DFT results

sodium iodate in Pmn2_1 was studied in HLE17, where its onset of strong absorption (10 per μm) equals 3.126 eV, its reflectance at 589 nm equals 12.06 %, its refractive index at 589 nm equals 2.064, its extinction coefficient at 589 nm equals 0.000, its refractive index at 193 nm equals 1.525 and its extinction coefficient at 193 nm equals 0.868. Measurements on NaIO3 (orthorhombic, Pnma) find a refractive index of 1.74 (at 589 nm, greatest principal value).

RbLiO in F-43m was studied in MVS, where its onset of strong absorption (10 per μm) equals 3.629 eV, its reflectance at 589 nm equals 9.205 %, its refractive index at 589 nm equals 1.871, its extinction coefficient at 589 nm equals 0.000, its refractive index at 193 nm equals 1.756 and its extinction coefficient at 193 nm equals 0.374.

Within WC, KSrSb in P4/nmm (lattice parameters set to KCaSb values) is found to have an onset of strong absorption (10 per μm) of 1.980 eV, a reflectance at 589 nm of 31.98 %, a refractive index at 589 nm of 3.485, an extinction coefficient at 589 nm of 0.616, a refractive index at 193 nm of 0.978 and an extinction coefficient at 193 nm of 0.971.